1. Cu5LiI6 [P3m1, No. 156]: r2SCAN+rVV10 average volume per atom 27 Å3/atom
2. Sc11Os4 [Fm-3m]: r2SCAN, for the best-conducting or the mean polarisation (remark: above a zero of ε1 at 1.04 eV that is too damped to count) lowest plasmon energy for the most conductive or the average polarisation 14.02 eV
3. Re2MoHf [Fm-3m, No. 225]: r2SCAN, from the Fermi surface average plasma frequency ωp 3.56 eV
4. Ti2ZrO [Cmmm, No. 65]: phonons alone in r2SCAN, at 300 K 300 K mean free path of conduction electrons 6.0 nm
5. HfCu4Te4 [I-42m, No. 121], gap: HSE06, wavelength: 800, thickness: 500: r2SCAN calculated EP at the smallest direct gap 0.98 eV
6. chalcopyrite GaLiTe2, gap: HSE06, wavelength: 589, thickness: 500: r2SCAN calculated EP at the smallest direct gap 3.12 eV
7. A15 Nb3Sn [Pm-3n]: PBEsol shear modulus 36 GPa, modulus of elasticity in tension 102 GPa [experimental value: Young's modulus 130 GPa (A15, polycrystal, 300 K, reacted layer, about 1-2 at.% Cu, slightly Sn-poor, vibrating reed)]
8. Sn2Co2Th [P4/nmm, No. 129]: r2SCAN fraction of incident solar radiation absorbed by a flat surface 46 %, visible light transmittance of a film 200 nm thick 0.00 %, Q_LSP (−ε′/ε″) at 555 nm 0.00, 555 nm reflectivity 49 %
9. Pb2TeBr2 [Pnma]: HSEsol calculated bandgap 2.0 eV
10. AlCdCuS3 [Cm, No. 8]: ensemble Monte Carlo (on r2SCAN's valleys corrected by HSE06) electron ⟨v⟩ over the first 50 nm travelled at F = 100 kV/cm 2.14 10⁷ cm/s, electron vd (100 kV/cm) 1.52 10⁷ cm/s
11. wolframite-type MgWO4 [P2/c]: Slack's formula on r2SCAN+U's elastic constants κ_lat at 300 K from Slack's equation 6.8 W/(m K)
12. RuScSr2O6 [C2/m, No. 12]: r2SCAN average volume per atom 13 Å3/atom
13. BeZn3O4 [I-42m, No. 121]: full matrix elements in PBEsol, on HSE06's bands mobility of electrons from a full-matrix-element calculation 240 cm2/V·s
14. AgLaO2 [R-3m, No. 166]: r2SCAN average volume per atom 19 Å3/atom
15. TiCrLaCaO6 [Pc, No. 7]: r2SCAN (remark: without LO-TO splitting) highest optical phonon frequency at Γ 762 1/cm
16. ordered Mg0.25Zn0.75Se [I-42m, No. 121]: Boltzmann equation in r2SCAN mean κ_lat at T = 300 K obtained by solving the phonon Boltzmann equation with r2SCAN force constants 12.90 W/(m K), lowest principal lattice thermal conductivity at 300 K from the phonon Boltzmann equation with r2SCAN force constants 12.84 W/(m K), ratio of largest to smallest principal lattice thermal conductivity at 300 K from the phonon Boltzmann equation at the r²SCAN level 1.01, average frequency-normalised phonon linewidth at 300 K (Boltzmann transport, r2SCAN) 0.85 %, wave-like tunneling fraction of the lattice thermal conductivity at 300 K from the Boltzmann transport equation with r2SCAN 1.03 %